Simulation summary

crystal; system; functional; remark; desorption energy [eV]
otherwise clean InP(111)A (2×2); reaction Cl* → Cl(g) (desorption of a radical) at a surface In atom, a neighbouring P bears nothing, 1.80 nm² cell; rev-vdW-DF2//r²SCAN+rVV10; not checked against measurements; 2.73